clean adatom-bearing Si(111)-2×2, gain peak (mostly the symmetric Si-H stretch of SiH2 bonded to Cl and Si) in the infrared difference spectrum (after less before, reacting groups only, field normal to the surface, 20 cm-1 line width) of the step SiH2Cl2(g) → SiH2Cl* + Cl* (at an adatom and the nearest rest atom (bare Si and bare Si)), 1.5 nm² cell
functional: r²SCAN+rVV10
remark: not checked against measurements; the product may have lower forms
height-matched single-line IR intensity gained per simulation cell: 6.5 km/mol

clean (2 × 1) Ge(001) surface, gain peak (mostly the antisymmetric C-H stretch of CH3 bonded to Si) in the infrared difference spectrum (after less before, reacting groups only, field normal to the surface, 20 cm-1 line width) of the step SiH3CH3(g) → SiH2CH3* + H* (at the two atoms of one dimer (bare Ge and bare Ge)), 2.6 nm² cell
functional: r²SCAN+rVV10
remark: not checked against measurements; the product may have lower forms
height-matched single-line IR intensity gained per simulation cell: 3.0 km/mol

hydroxylated (0001) surface of α-Al2O3 at a bridging OH coverage of 15.3 nm⁻², gain peak (mostly the O-H stretch of OH bonded to two Al) in the infrared difference spectrum (after less before, reacting groups only, field normal to the surface, 20 cm-1 line width) of the step O-H* + O-Hf(OH)3* → (O)2Hf(OH)2* + H2O (earlier: HfCl4 binds at O-H and loses Cl as HCl, then H2O replaces the grafted group's Cl with OH, releasing HCl (three times)), 1.4 nm² cell
functional: r²SCAN+rVV10
remark: not checked against measurements; the product may have lower forms
height-matched single-line IR intensity gained per simulation cell: 8.4 km/mol

ruthenium(0001) carrying a quarter monolayer of oxygen in hcp hollows, (2×2), gain peak (mostly the symmetric C-H stretch of CH3 bonded to Pt) in the infrared difference spectrum (after less before, reacting groups only, field normal to the surface, 20 cm-1 line width) of the step Pt(MeCp)Me3 → Pt(MeCp)Me2* + Me*, 1.0 nm² cell
functional: r²SCAN+rVV10
remark: not checked against measurements; the product may have lower forms
height-matched single-line IR intensity gained per simulation cell: 10 km/mol

(101)-oriented alpha-cristobalite SiO2 with 4.9 Q3 Si-OH surface sites per nm², gain peak (mostly the symmetric O-C stretch of CH bonded to two O) in the infrared difference spectrum (after less before, reacting groups only, field normal to the surface, 20 cm-1 line width) of the step O-HfCl3* + HCOOH → O-HfCl2(O2CH)* + HCl (earlier: HfCl4 binds at O-H and loses Cl as HCl), 1.6 nm² cell
functional: r²SCAN+rVV10
remark: not checked against measurements; the product may have lower forms
height-matched single-line IR intensity gained per simulation cell: 13 km/mol